LuZnPO (space group R3̄m, no. 166) | TASK | calculated lowest direct bandgap 2.177 eV